DFT results

According to SevenNet-0 (machine-learned potential), ZnCdGeSiO6 (R3) has an elastic Debye temperature of 419.5 K.
At the PET-OMAD-S (machine-learned potential) level, AlIn₃N₄ (Pm) shows an elastic Debye temperature of 435.7 K.
According to GGA-PBEsol, ScInN2 (P4/mmm) has an elastic Debye temperature of 621.3 K.
According to PET-MAD-S 1.6 (machine-learned potential), W2HfTiO8 (Pmmm) has an elastic Debye temperature of 483.8 K.
According to MACE-MPA-0 (machine-learned potential), Li₂S₃ (Cmc2₁) has an elastic Debye temperature of 252.6 K.